A C atom (in C12H31MoN4; bonded to 3 H and C; one of 6 alike) of reacted Mo(NtBu)2(NMe2)2 (turned into C12H31MoN4 (with H from the slab, on O)) on amorphous Al$_{2}$O$_{3}$ with a surface OH density of 7.2 nm⁻² (coverage 0.45 per nm²) was studied in HSE06 ΔSCF on r²SCAN+rVV10 geometries (remark: not checked against measurements; one small patch, and a learned potential made the glass; the surface is metastable, as it has a lower form; other products may be lower), where its core-level C 1s binding-energy shift (relative to C bonded to 3 H and C in gaseous Mo(NtBu)2(NMe2)2) equals 0.53 eV.
Within r²SCAN+rVV10, the removal of one surface atom as NH3(g) on GaN (0001) face bearing NH$_{3}$ on one in four first-layer Ga atoms and NH$_{2}$ on all the others, once it has adsorbed 5.7 HF/nm² (1.05 nm² cell) (remark: not checked against measurements; an upper bound; the polar slab has an unscreened field) is found to have a removal energy (at the easiest site found, with any ligands taken from the surface) of 0.42 eV.
Within r²SCAN ΔSCF on r²SCAN+rVV10 geometries, a surface Hf atom (bonded to 5 O and H, and to C of the adsorbate; 0.8 Å below the adsorbate-free surface's top heavy atom) beside intact adsorbed AlEt3 on clean monoclinic HfO$_{2}$(001) surface (coverage 0.95 per nm²) (remark: its lab check passed, but had no case like this; the surface is metastable, as it has a lower form; at best metastable, as a reacted form is lower; less sure for a transition metal in a compound) is found to have a core-level Hf 4f7/2 binding-energy shift (relative to the substrate's own line) of 0.07 eV, an initial-state part of the Hf 4f7/2 shift (relative to the substrate's own line) of 0.09 eV and a final-state (screening) part of the Hf 4f7/2 shift (relative to the substrate's own line) of -0.02 eV.
Within r²SCAN on HSE06 geometries, a nearest-neighbor N$_{B}$–B$_{N}$ pair in h-BN (at the measured lattice, charge +1, spin 1/2, about Cs symmetry, nucleus: N with 1 N at 1.34 Å and 2 B at 1.38 to 1.55 Å, part of the defect, 1.34 Å from the atom with the most spin) (remark: in a test radical the isotropic part was over 25% off the all-electron value) is found to have an isotropic ¹⁴N hyperfine coupling a of 17.1 MHz and an axial ¹⁴N hyperfine coupling b (A∥ = a + 2b) of 16.2 MHz.
Within HSE, a nearest-neighbor V$_{O}$–Si$_{Hf}$ pair in ordered Hf$_{0.5}$Zr$_{0.5}$O$_{2}$ (Pc) (polar orthorhombic phase, Hf and Zr in alternate (001) planes, charge +1, spin 1/2, on the O site with 2 Hf and 2 Zr at a mean 2.19 Å, about C1 symmetry, nucleus: O with 2 Hf at 2.14 to 2.20 Å and 2 Zr at 2.15 to 2.26 Å, 2.2 Å from the atom with the most spin) (remark: this charge is never the stable one) is found to have an isotropic ¹⁷O hyperfine coupling a of -10.9 MHz, an axial ¹⁷O hyperfine coupling b (A∥ = a + 2b) of -3.67 MHz, a quadrupole coupling eQVzz/h of ¹⁷O of -1.28 MHz, a field-gradient asymmetry η of 0.42, a net spin on the atom (in its Voronoi cell) of 0.058 electrons and a net s spin on the atom (in its PAW sphere) of 0.001 electrons.
Within r²SCAN, an O atom (bonded to 3 In and 1 Ga; 3.82 Å from the defect) at an O vacancy holding two H (charge +2; as one H on metal and a hydroxyl; the missing O was bonded to 1 In and 2 Ga; nearest metals Ga at 2.0 Å, Ga at 2.1 Å, In at 2.4 Å, In at 3.0 Å and Ga at 3.7 Å) in amorphous oxide of In and Ga in the atomic ratio 2:1 (remark: not checked against measurements; a learned potential made the glass; without the cell's charged background, about 0.2 eV higher per unit of positive charge; with the core hole its sign may differ) is found to have an initial-state O 1s binding-energy shift (relative to its element's mean in the defect-free film) of 0.26 eV and an initial-state O 1s binding-energy shift (relative to the same atom without the defect) of -0.05 eV.
Within LC-ωPBE-D3(BJ)/SMD//B3LYP-D4, the aqueous cleavage of the Si-O bond of Si-OH at a bridgehead of the cage Si(OSiH2O)3SiH (a cluster model of SiO2) by acid hydrolysis with H3O⁺ (3 further explicit waters, etchant at 1 mol/L, associative path) (remark: this method missed its lab check; probably too high, as the hydronium must stay beside the bond) is found to have a Gibbs energy barrier at 25 °C (largest rise from the reactants or any minimum reached first) of 83.9 kJ/mol and a log10 of the Eyring rate per bond in s⁻¹ (25 °C, 1 mol/L of etchant) of -1.9.
Within harmonic transition-state theory on r²SCAN+rVV10//rev-vdW-DF2, the elementary step Al(CH$_{3}$)$_{2}$* → Al(CH$_{3}$)* + CH$_{3}$* on RuAl(110) with mixed Al/Ru termination (remark: the same calculation in rev-vdW-DF2 missed its lab check on barriers; no saddle, as the path falls straight to the products; the slab's lower magnetic state isn't used) is found to have a log10 of the forward rate constant in s⁻¹ (200 °C) of 12.2, a log10 of the forward rate constant in s⁻¹ (300 °C) of 12.2, a log10 of the forward rate constant in s⁻¹ (400 °C) of 12.2 and a log10 of the backward rate constant in s⁻¹ (300 °C, per site at unit coverages) of 9.9.
SiHCl$_{2}$ on iPr-dad-precovered Co/Si-terminated CoSi(100) (0.6 iPr-dad/nm²) (1.56 nm² cell, iPr-dad: 1,4-diisopropyl-1,4-diazabutadiene) was studied in r²SCAN+rVV10//rev-vdW-DF2 (remark: the same calculation in rev-vdW-DF2 missed its lab check on clean surfaces; the slab's lower magnetic state isn't used; the clean surface's cell may differ in width), where its change in adsorption energy from the clean surface (positive if weaker) equals -0.18 eV.
Zr$_{Y}$ in cubic Y$_{2}$O$_{3}$ (charge -1, on the Y site with 6 O at 2.25 to 2.33 Å, atom: Y with 6 O at 2.24 to 2.45 Å, 3.5 Å from the defect) was studied in r²SCAN ΔSCF (remark: such values missed their lab check, which had only other elements), where its core-level Y 3d binding-energy shift (relative to the same site in the perfect crystal) equals -1.00 eV, its core-level Y 3d binding-energy shift (relative to the mean over Y's sites in the perfect crystal) equals -1.03 eV, its initial-state part of the Y 3d shift (relative to the same site in the perfect crystal) equals -0.44 eV and its final-state (screening) part of the Y 3d shift (relative to the same site in the perfect crystal) equals -0.56 eV.
An O atom (bonded to 2 In and 2 Ga at 1.90 to 2.43 Å) in non-crystalline In–Ga–Zn oxide with [In]:[Ga]:[Zn] = 3:2:1 (defect-free, quenched sample 4) was studied in HSE06 on r²SCAN geometries (remark: such values missed their lab check; a learned potential made the glass), where its quadrupole coupling C_Q of ¹⁷O equals 3.82 MHz.
Within ωB97X-D3(BJ), the gas-phase abstraction Cu(Me-amd) + Cl → Cu(CH$_{3}$NC(CH$_{2}$)NCH$_{3}$) + HCl (Me-amd: N,N'-dimethylacetamidinate) is found to have a reaction entropy at 298 K and 1 bar of 16.4 J/(mol K) and a zero-point contribution to the reaction enthalpy of -18.3 kJ/mol.